r2SCAN+rVV10 predicts that CsRbSnTeS2 [C2/m, No. 12] has a net magnetic moment μ of 0.0 Bohr magnetons per atom.

HSE06 gives Zn3SeS2 [I-4m2, No. 119] a calculated lowest direct bandgap of 2.94 eV and a calculated band gap with SOC of 2.85 eV.

HSE06 gives Ba3PbZrO7 [I4mm] a V/N of 16 Å³/atom.

r2SCAN+U gives Sr2NiIrO6 [Pmn21] a net magnetic moment μ of 0.0 Bohr magnetons per atom.

r²SCAN gives K5Ti3ON5 [Ima2] a V/N of 19 Å³/atom.

r²SCAN predicts that Hf [Amm2, No. 38] has a Wulff-shape surface energy Σγ_hkl A_hkl/ΣA_hkl of 1.68 J m-2, an area fraction of the dominant facet family in the Wulff shape of 33 %, an equilibrium crystal shape (ECS) flatness of 1.43, an elongation of the equilibrium crystal shape of 1.04, a sphericity of the Wulff shape of 0.90 and a formation energy ΔE_f for a 5 nm crystallite of 0.416 eV/atom.

r²SCAN predicts that PbNbF6 [R-3m, No. 166] has a density ρ of 3.95 g/cc and a cohesive energy E_c of 4.79 eV/atom.

r²SCAN predicts that Tl2Si2O7 [C2/m] has a B_0 of 142 GPa.

r²SCAN predicts that the (0001) surface of TiTa3S6 [P6322] (slab: large) has an adsorption energy E_ads of H at the r2SCAN level of -0.44 eV.

PBEsol gives CsLuSc2Zr2N6 [P-3m1, No. 164] a V/N of 13 Å³/atom.

r²SCAN gives Mn2FeRh3 [P-3m1, No. 164] a density ρ of 9.53 g/cc, a decomposition energy ΔE_d (compound minus competing phases) of 5 meV atom⁻¹, a cohesive energy E_c of 4.95 eV/atom and a N(E_F) of 0.63 per eV per atom.

r2SCANh gives PtSc15Ge8Se32 [C2/m, No. 12] (remark: the magnetic order is undecided) a largest local moment of 0.38 μ_B and a magnetic polarization J of 0.01 T.